| formula | case | functional | remark | energy relative to the polar Pca21 phase [meV per formula unit] |
|---|---|---|---|---|
| Ga-doped antipolar orthorhombic Pbca Hf0.25Zr0.75O2 with 6.25% Ga on the cation sites and 1.56% charge-compensating O vacancies on the O sites | stress-free, Zr23Hf7Ga2O63 SQS supercell, one configuration | GGA-PBEsol | not checked against measurements | 1.5 |
| scandium- and chlorine-doped ZrO2 in the nonpolar Pbcn o-phase (3.12% of cation sites and 1.56% of anion sites, respectively) | stress-free, Zr31ScO63Cl SQS supercell, one configuration | r²SCAN | not checked against measurements | 66.3 |
| antipolar orthorhombic Hf0.5Zr0.5O2 (Pbca) with 1.56% C substitution on the anion sublattice and 1.56% compensating vacancies on the O sublattice | stress-free, Hf16Zr16CO62 SQS supercell, one configuration | GGA-PBEsol | not checked against measurements | -11.4 |
| nonpolar orthorhombic Pbcn polymorph of Hf0.75Zr0.25O2 at an Si cation fraction of 3.12% | stress-free, Hf23Zr8SiO64 SQS supercell, one configuration | HSE06 on r2SCAN+rVV10 geometries | not checked against measurements | -4.7 |
| monoclinic (P21/c) ZrO2 with Zn on 3.12% of the cation sites and Mo on 3.12% of the cation sites | stress-free, one quasi-random Zr30ZnMoO64 cell | r2SCAN+rVV10 | not checked against measurements | -30.9 |